* gaseous HCOOH: PBE0-D3(BJ) shortest C-O distance 1.190 angstrom, longest bonded C-O distance 1.33 angstrom, C-H bond length 1.10 angstrom, O-H bond length 0.97 angstrom
* gaseous Hhfac, Hhfac: hexafluoroacetylacetone (enol), hfac: hexafluoroacetylacetonate: PBE0-D3(BJ) shortest C-O distance 1.230 angstrom, longest bonded C-O distance 1.30 angstrom, shortest C-C bond length 1.360 angstrom, longest C–C bond distance 1.54 angstrom, C-H bond length 1.08 angstrom, O-H bond length 1.00 angstrom